{"compound": "NiSi (MnP-type) (111) twin GB with B interstitials", "system": "solute concentration per unit boundary area: 0.88 nm⁻²", "method": "r²SCAN", "remark": "not checked against measurements", "segregation energy at the most favorable site relative to the corresponding bulk NiSi site, negative if segregating [eV]": -1.77}